Calculated properties

EuMn6Fe6B6 (space group R-3m) was studied in PBE+U, where its net magnetic moment equals 0.7 μB per atom.